Calculated properties

Compound, Symmetry, Case, Functional, Formation energy [eV]
Ga₂NiZr₆, No. 189, "neutral V(Zr) (14-fold site), 27-atom simulation cell, with respect to the elemental phases", MACE-MPA-0 (machine-learned potential), 2.5